r2SCAN+rVV10 predicts that a gain peak (mostly the Si-O stretch of O bonded to Hf and Si) in the infrared difference spectrum (after less before, reacting groups only, field normal to the surface, 20 cm-1 line width) of the step (O)2Hf(NEtMe)2* + H2O → (O)2Hf(NEtMe)(OH)* + HNEtMe (earlier: Hf(NEtMe)4 binds at O-H and loses NEtMe as HNEtMe, then the grafted group loses NEtMe as HNEtMe to another O-H) on amorphous SiO2 with 4.1 OH per nm² (1.5 nm² cell) (remark: such values missed their lab check in r2SCAN+rVV10; one small patch, and a learned potential made the glass; the product may have lower forms) has a harmonic vibrational frequency of 1070 cm-1.